LDA predicts that Si-V (started as P6/mmm) has a 589 nm reflectivity of 73.08 %, a 589 nm refractive index of 5.072, an extinction coefficient at 589 nm of 6.205, a 193 nm refractive index of 0.397 and an extinction coefficient at 193 nm of 2.777. When Si (Fd-3m) is measured, the refractive index is 3.4 (infrared).
r²SCAN predicts that K2CuAuCl6 [I4/mmm, No. 139] (remark: doubtful: the result may have an error that comes from the set-up or the analysis) has a 589 nm reflectivity of 17.89 %.
rev-vdW-DF2 gives BiAsSb2S3Te3 [Pm, No. 6] a 589 nm reflectivity of 64.84 %, a 589 nm refractive index of 5.074, an extinction coefficient at 589 nm of 4.564, a 193 nm refractive index of 1.193 and an extinction coefficient at 193 nm of 1.440.
r²SCAN predicts that FePtO3 [Cmmm, No. 65] has a 589 nm reflectivity of 29.11 %, a 589 nm refractive index of 3.035, an extinction coefficient at 589 nm of 0.918, a 193 nm refractive index of 1.790 and an extinction coefficient at 193 nm of 1.516.